Simulation summary

Compound	Symmetry	System	Method	Remark	E_f [eV]
VTa4NbC6	P3m1	neutral Ta vacancy (site 1 of 4), 48-atom cell, from the pure elements	r²SCAN+SOC	doubtful: it includes the strain energy of another functional's geometry	4.68
Nb2Ti3C5	C2/m	neutral H interstitial, 30-atom cell, from the pure elements	hybrid DFT (HSE06)	doubtful: it includes the strain energy of another functional's geometry	1.31
W3MoS2Se6	P-6m2	neutral Se vacancy (site 2 of 3), 36-atom cell, from the pure elements	PET-OMat-S (machine-learned potential)	doubtful: it includes the strain energy of another functional's geometry	2.81
Sc2Bi2Sb2Te9	-	neutral Te vacancy (site 3 of 9) in a sheet, 30-atom cell, from the pure elements	DFT (r2SCAN)	-	2.04
MgZn6Se7	R3m	neutral Se vacancy (site 2 of 7), 42-atom cell, from the pure elements	PBEsol+D3	doubtful: it includes the strain energy of another functional's geometry	3.92
MgNi2Al	Fm-3m	neutral C at an interstitial site (C(i)), 32-atom supercell, referenced to the pure elements	r²SCAN-L	doubtful: it includes the strain energy of another functional's geometry	2.17
Zr3TaSe8	-	neutral Zr vacancy (site 2 of 2) in a sheet, 36-atom cell, from the pure elements	PET-OMat-S (machine-learned potential)	-	5.49
Ta2NbWS8	P-6m2	neutral H at an interstitial site (H(i)), 36-atom supercell, referenced to the pure elements	PET-MAD-S 1.6 (machine-learned potential)	doubtful: it includes the strain energy of another functional's geometry	-0.02